| Formula | System | Method | Remark | Result |
|---|---|---|---|---|
| hexagonal gallium mononitride | In on the Ga site neighboring a native N interstitial, M_tot = 2 μ_B at q = +1, M_tot = 1 μ_B at q = 0, metastable state at q = 0 | r2SCAN + one-dimensional multiphonon theory with HSE06 coupling | the pair isn't bound at some charges; other routes probably dominate; such values missed their lab check badly, and real capture can be far faster | direct multiphonon electron capture cross-section at room temperature, charge state +1 5.7e-16 cm² |
| amorphous SiO2 with 4.1 OH per nm² | band of the antisymmetric Hf-Cl stretch of Cl bonded to Hf (one mode per cell) at the reacting site after the step O-H* + HfCl4 → O-HfCl3* + HCl, 1.5 nm² cell | r2SCAN+rVV10 | not checked against measurements; one small patch, and a learned potential made the glass; the product may have lower forms; less sure, as it couples to atoms that were held | surface-normal component of the infrared intensity per cell 1.7 km/mol |